Simulation summary

- Ag2GeSbS4 (space group Pmn2_1), N-on-S substitution (site 2 of 3), 1/16 substitution: HSE (remark: doubtful: the cells may differ in a second way, such as a distortion that only some of them made, so their differences needn't come from the stated change) substitution energy 1.11 eV
- Ta2Co6B (space group Fm-3m), C-on-B substitution, 1/4 substitution: SevenNet-0 (machine-learned potential) substitution energy 0.95 eV